First-principles data

Task: estimate the DFT (PBEsol) result for wurtzite AlN with Sc on 20.8% of the cation sites (stress-free, one quasi-random Al38Sc10N48 cell, uniform polarization reversal through the layered hexagonal structure) (remark: the same calculation in r2SCAN+rVV10 missed its lab check; real films switch at far lower fields).
Answer: E$_c$,int from the path's maximum slope, forward direction 16.0 MV/cm and E$_c$ (intrinsic, max. path slope, backward) 16.0 MV/cm

Task: estimate the scalar-relativistic ωB97M-V result for the isolated neutral Mn–Sr diatomic system (lowest-energy electronic solution found, head-on encounter, energy as E$_{CM}$) (remark: not checked against measurements).
Answer: minimum approach distance at an energy of 1 eV 2.831 Å, minimum approach distance at an energy of 3 eV 2.087 Å, minimum approach distance at an energy of 10 eV 1.583 Å, minimum approach distance at an energy of 30 eV 1.302 Å, minimum approach distance at an energy of 100 eV 1.029 Å and minimum approach distance at an energy of 300 eV 0.805 Å

Q: What does r2SCAN on r2SCAN+rVV10 geometries give for one Kr atom in amorphous SiBCN containing 8 atomic percent hydrogen (modeled as Si$_{28}$B$_{24}$N$_{54}$C$_8$H$_{10}$) (lowest-energy site in one cell, centered 3.1 Å from the nearest atom of the pristine glass, shortest contact Kr–H 3.17 Å) (remark: not checked against measurements; the glass is a bond-switching model; bonds of the glass change; counted from a lower form of the glass)?
A: The energy of solution from the gas phase (negative if energetically favourable) is 0.06 eV.

Q: What does HSE06 on r2SCAN geometries give for a Ga atom (bonded to 4 O at 1.81 to 1.89 Å) in amorphous InGaZnO$_4$ with a low mass density of 5.53 g cm⁻³ (pristine, quenched model 6) (remark: such values missed their lab check; a learned potential made the glass)?
A: The ⁷¹Ga NMR quadrupolar coupling parameter C_Q is 13.7 MHz.

Task: estimate the transition-state theory on HSE06-D3(BJ)//r2SCAN+rVV10 result for the reaction PH3(g) → PH2* + H* (dissociative adsorption) at the two atoms of one dimer (bare Ge and bare Ge) on otherwise H-covered Ge(001)-2×1 (2.56 nm² cell) (remark: r2SCAN+rVV10 missed its lab check on barriers).
Answer: base-10 logarithm of the per-site rate (s⁻¹, per free site) of barrier crossing from the gas at 1 Torr and 300 °C 3.9, base-10 logarithm of the per-site rate (s⁻¹, per free site) of barrier crossing from the gas at 1 Torr and 400 °C 3.7, base-10 logarithm of the per-site rate (s⁻¹, per free site) of barrier crossing from the gas at 1 Torr and 500 °C 3.5, lg(k/s⁻¹), adsorbed state → TS, at 300 °C 5.4, lg(k/s⁻¹), adsorbed state → TS, at 400 °C 6.4 and lg(k/s⁻¹), adsorbed state → TS, at 500 °C 7.1

Task: estimate the ωB97M-V//ωB97X-D3(BJ) result for gaseous BI (name: boron monoiodide).
Answer: ΔE$_{relax}$ (cation, neutral geometry → cation geometry) -0.23 eV and ΔE$_{relax}$ (anion, neutral geometry → anion geometry) -0.21 eV

Q: What does ωB97M-V//ωB97X-D3(BJ) give for gaseous Mg(SiH3)2 (name: bis(silyl)magnesium) (remark: not checked against measurements)?
A: The vertical ionization energy is 8.48 eV, the ionization energy (adiabatic) is 7.97 eV, the vertical electron affinity (VEA) is 0.02 eV, the adiabatic electron affinity EA_ad is 0.71 eV and the E(neutral) − E(anion) at the anion's equilibrium geometry is 1.31 eV.

Task: estimate the LAK on r2SCAN geometries result for an O atom (bonded to 2 In and 1 Ga; 2.94 Å from the defect) at an O vacancy holding two H (charge 0; as two H on metals; the missing O was bonded to 4 In; nearest metals In at 1.9 Å, In at 2.4 Å, In at 2.6 Å, In at 3.5 Å and In at 3.6 Å) in amorphous In-Ga-Zn-O (In:Ga:Zn = 2:1:1) (remark: such values missed their lab check; a learned potential made the glass; includes a lasting rearrangement of the glass).
Answer: oxygen-17 quadrupolar coupling C_Q 5.40 MHz